First-principles data

DFT-r2SCAN predicts that orthorhombic Sr4VNbO8 (No. 65) has a maximum spin magnetic moment on a single atom of 1.690 μ_B.

DFT-r2SCAN predicts that Fe7CoCr4O16 (P-4m2) has a maximum spin magnetic moment on a single atom of 3.980 μ_B.